DFT results

* baddeleyite (ZrO2), point defect As_O, charge 0, spin 1/2, on the O site with 3 Zr at a mean 2.09 Å, about C1 symmetry, nucleus: O with 4 Zr at 2.14 to 2.36 Å, 3.02 Å from the atom with the most spin: HSE06 (remark: this charge is never the stable one) isotropic ¹⁷O hyperfine constant A_iso -14.8 MHz, anisotropic part b of the ¹⁷O hyperfine interaction (A∥ = a_iso + 2b) -3.20 MHz, ¹⁷O CQ -0.95 MHz, EFG asymmetry parameter η 0.60, spin-up minus spin-down electron count in the atom's Voronoi cell 0.026 electrons, s contribution to the site's PAW-sphere spin magnetisation 0.002 electrons
* m-HfO2, point defect Co_Hf, charge -1, spin 2, about C1 symmetry, nucleus: O with 1 Co at 1.92 Å and 2 Hf at 2.04 to 2.12 Å, 1.92 Å from the atom with the most spin: HSE06 isotropic ¹⁷O hyperfine constant A_iso -19.4 MHz, anisotropic part b of the ¹⁷O hyperfine interaction (A∥ = a_iso + 2b) -4.57 MHz, ¹⁷O CQ -2.57 MHz, EFG asymmetry parameter η 0.38, spin-up minus spin-down electron count in the atom's Voronoi cell 0.188 electrons, s contribution to the site's PAW-sphere spin magnetisation 0.010 electrons
* bixbyite In2O3 (space group #206), point defect Zn_In, charge 0, spin 1/2, on the In site with 6 O at a mean 2.19 Å, about C2 symmetry, nucleus: O with 1 Zn at 2.10 Å and 3 In at 2.22 to 2.42 Å, with the most spin, mean of 2 alike: r2SCAN on HSE06 geometries (remark: a lower, rearranged state exists; in a test radical the isotropic part was over 25% off the all-electron value) isotropic ¹⁷O hyperfine constant A_iso -67.6 MHz, anisotropic part b of the ¹⁷O hyperfine interaction (A∥ = a_iso + 2b) -60.6 MHz
* zircon-type HfSiO4, point defect V_Si, charge 0, spin 1, about C1 symmetry, nucleus: O with 1 O at 1.21 Å and 2 Hf at 2.39 to 2.64 Å, 1.21 Å from the atom with the most spin: PBEsol on HSE06 geometries (remark: a lower, rearranged state exists; the state is in doubt) isotropic ¹⁷O hyperfine constant A_iso -11.6 MHz, anisotropic part b of the ¹⁷O hyperfine interaction (A∥ = a_iso + 2b) 31.2 MHz, ¹⁷O CQ -10.4 MHz, spin-up minus spin-down electron count in the atom's Voronoi cell 0.715 electrons
* corundum (Al2O3), point defect Al_i, charge +2, spin 1/2, about C3 symmetry, nucleus: O with 4 Al at 1.85 to 1.97 Å, 4.34 Å from the atom with the most spin, mean of 3 alike: DD-PBE0 on HSE06 geometries (remark: this charge is never the stable one) isotropic ¹⁷O hyperfine constant A_iso -6.31 MHz, anisotropic part b of the ¹⁷O hyperfine interaction (A∥ = a_iso + 2b) -0.65 MHz, ¹⁷O CQ 2.20 MHz, spin-up minus spin-down electron count in the atom's Voronoi cell 0.004 electrons
* low quartz (SiO2), point defect Cr_Si, charge -1, spin 3/2, about C2 symmetry, nucleus: O with 2 Si at 1.61 to 1.63 Å, 4.4 Å from the atom with the most spin, mean of 2 alike: r2SCAN on HSE06 geometries (remark: in a test radical the isotropic part was over 25% off the all-electron value) isotropic ¹⁷O hyperfine constant A_iso -0.81 MHz, anisotropic part b of the ¹⁷O hyperfine interaction (A∥ = a_iso + 2b) -0.23 MHz
* sinoite (Si2N2O), point defect V_Si, charge -3, spin 1/2, about C1 symmetry, nucleus: O with 2 Si at 1.61 to 1.67 Å, 2.73 Å from the atom with the most spin: r2SCAN on HSE06 geometries (remark: in a test radical the isotropic part was over 25% off the all-electron value) isotropic ¹⁷O hyperfine constant A_iso -5.08 MHz, anisotropic part b of the ¹⁷O hyperfine interaction (A∥ = a_iso + 2b) -1.90 MHz
* rutile GeO2 (space group P42/mnm), N on O's site, charge 0, spin 1/2, about C2v symmetry, nucleus: O with 3 Ge at 1.87 to 1.91 Å, 2.69 Å from the atom with the most spin, mean of 4 alike: HSE06 isotropic ¹⁷O hyperfine constant A_iso -1.71 MHz, anisotropic part b of the ¹⁷O hyperfine interaction (A∥ = a_iso + 2b) -2.35 MHz, ¹⁷O CQ 7.84 MHz, EFG asymmetry parameter η 0.11, spin-up minus spin-down electron count in the atom's Voronoi cell 0.010 electrons, p-orbital spin population in the atom's PAW sphere 0.009 electrons
* indium gallium zinc oxide InGaZnO4 (space group #10), point defect Ag_Ga, Ga and Zn ordered in rows, charge -1, spin 1/2, about Cs symmetry, nucleus: O with 1 Ga at 1.90 Å, 2 Zn at 2.02 Å and 1 Ag at 2.15 Å, 2.15 Å from the atom with the most spin: PBEsol on HSE06 geometries isotropic ¹⁷O hyperfine constant A_iso -38.2 MHz, anisotropic part b of the ¹⁷O hyperfine interaction (A∥ = a_iso + 2b) -26.7 MHz, spin-up minus spin-down electron count in the atom's Voronoi cell 0.166 electrons
* monoclinic Ga2O3, point defect V_Ga, charge +1, spin 1, on the Ga site with 4 O at a mean 1.84 Å, about C1 symmetry, nucleus: O with 1 O at 1.31 Å and 1 Ga at 1.99 Å, 5.6 Å from the atom with the most spin: PBEsol on HSE06 geometries (remark: a lower, rearranged state exists; the state is in doubt) isotropic ¹⁷O hyperfine constant A_iso -9.67 MHz, anisotropic part b of the ¹⁷O hyperfine interaction (A∥ = a_iso + 2b) -32.9 MHz, ¹⁷O CQ -12.8 MHz, spin-up minus spin-down electron count in the atom's Voronoi cell 0.389 electrons
* wurtzite ZnO, point defect Pt_Zn, charge +1, spin 1/2, about Cs symmetry, nucleus: O with 4 Zn at 1.97 to 1.98 Å, 5.2 Å from the atom with the most spin, mean of 2 alike: HSE06 (remark: rough, as it's sensitive to the k-mesh) isotropic ¹⁷O hyperfine constant A_iso -3.85 MHz, anisotropic part b of the ¹⁷O hyperfine interaction (A∥ = a_iso + 2b) -1.14 MHz
* anatase (TiO2), point defect Al_Ti, charge +1, spin 1, about Cs symmetry, nucleus: O with 3 Ti at 1.91 to 2.00 Å, 2.73 Å from the atom with the most spin, mean of 2 alike: DD-PBE0 on HSE06 geometries (remark: a lower, rearranged state exists) isotropic ¹⁷O hyperfine constant A_iso -3.80 MHz, anisotropic part b of the ¹⁷O hyperfine interaction (A∥ = a_iso + 2b) -3.37 MHz, spin-up minus spin-down electron count in the atom's Voronoi cell 0.038 electrons
* cubic Y2O3, point defect N_O, charge 0, spin 1/2, about C1 symmetry, nucleus: O with 4 Y at 2.25 to 2.34 Å, 2.95 Å from the atom with the most spin: r2SCAN on HSE06 geometries (remark: in a test radical the isotropic part was over 25% off the all-electron value) isotropic ¹⁷O hyperfine constant A_iso -4.14 MHz, anisotropic part b of the ¹⁷O hyperfine interaction (A∥ = a_iso + 2b) -3.44 MHz